According to LAK on r2SCAN geometries, an O atom (bonded to 1 Ga and 2 Zn; 2.82 Å from the defect) at an O vacancy (charge 0; the missing O was bonded to 1 Ga and 3 Zn; nearest metals Zn at 1.5 Å, Ga at 1.7 Å, Zn at 2.2 Å, Zn at 2.2 Å and Zn at 3.3 Å) in amorphous Ga-Zn mixed oxide with a molar Ga-to-Zn ratio of 1:2 (remark: such values missed their lab check; a learned potential made the glass) has a quadrupole coupling C_Q of ¹⁷O of 4.66 MHz.
According to r2SCAN+rVV10, a 2-atom Zn cluster on a free monolayer of MoS2, with one top S in 16 missing (lowest flat-lying form) (remark: the flat form isn't level) has a shortest Zn-Zn distance within the cluster of 2.39 Å, a shortest distance to a surface Mo atom of 2.61 Å, a net Bader charge on the cluster of 0.56 e, a net Hirshfeld spin moment on the cluster of 0.2 μB and an adhesion energy against the free cluster frozen in this shape (positive if bound) of 2.32 eV.
According to HSE06-D3//r2SCAN+rVV10, Zr(NMe2)4 adsorbed on bare GaN(10-10) (not dissociated, surface concentration 0.55E14 cm-2) (remark: not checked against measurements; partly dissociated, with a bond stretched by over 18%) has an adsorption energy (negative if bound) of -5.09 eV.
According to r2SCAN on HSE06 geometries, the La–vacancy complex (La_Zr–V_O) in O4 Si1 Zr1 (space group #141) (charge 0, spin 1/2, about Cs symmetry, nucleus: La with 7 O at 2.31 to 2.45 Å, part of the defect, 3.62 Å from the atom with the most spin) (remark: this charge is never the stable one) has a net spin on the atom (in its Voronoi cell) of 0.074 electrons.
According to ωB97X-D3(BJ), gaseous WCl5(thf)⁺ (singlet, cation of: pentachloro(tetrahydrofuran)tungsten) has a largest Cl-W-O angle of 180 degrees.
At the PBEsol on HSE06 geometries level, the Zr–H complex (Zr_Al–Hᵢ) in α-Al₂O₃ (space group #167) (charge -1, spin 1/2, about C1 symmetry, nucleus: O with 3 Al at 1.82 to 1.92 Å and 1 Zr at 2.07 Å, 2.07 Å from the atom with the most spin) shows an isotropic ¹⁷O hyperfine coupling a of 2.82 MHz, an axial ¹⁷O hyperfine coupling b (A∥ = a + 2b) of -4.86 MHz, a quadrupole coupling eQVzz/h of ¹⁷O of 2.50 MHz and a net spin on the atom (in its Voronoi cell) of 0.047 electrons.
According to LAK on r2SCAN geometries, an O atom (bonded to 1 In and 3 Zn at 1.96 to 2.13 Å) in amorphous In-Zn mixed oxide with a molar In-to-Zn ratio of 1:2 (defect-free quenched configuration #7) (remark: such values missed their lab check; a learned potential made the glass) has a quadrupole coupling C_Q of ¹⁷O of 4.48 MHz.
At the r2SCAN on r2SCAN+rVV10 geometries level, a C atom (bonded to 2 H and 2 C; one of 2 alike) of intact adsorbed BuPO3H2 on Ru(0001) (clean surface) (adsorbate coverage of 0.63 per nm²) shows a Bader charge of C (ground state) of 0.06 e, a Bader charge of C (with the core hole, counting its charge) of -1.06 e, an adsorbate's gain of Bader electrons with the core hole (which overstates the charge transfer) of 0.32 and a range of the initial-state C 1s shifts over the like atoms (highest less lowest) of 0.34 eV.